Computed values

At the PBEsol level, monoclinic Pt3Zn3Al2 (Pm) shows a N(E) within ~0.4 eV of EF of 0.289 states/eV per atom.
According to r²SCAN+D3(BJ)-ATM, a neutral La vacancy (VLa) in FeB-type lanthanum monosilicide (32-atom cell) (remark: doubtful: the average over energy may be far from the value at the Fermi level itself, and can even change the other way) has a N(E) within ~0.4 eV of EF of 0.744 states/eV per atom.